{"compound": "TiTaSi2", "space_group": "Immm", "system": "Hf substituting for Ti, 1 in 8", "method": "LDA", "DOS near EF (about ±0.4 eV) [states/eV per atom]": 0.495}
{"compound": "IrNbTa2", "space_group": "Fm-3m", "system": "neutral Ir on the Nb site, 32-atom supercell", "method": "rev-vdW-DF2", "DOS near EF (about ±0.4 eV) [states/eV per atom]": 0.687}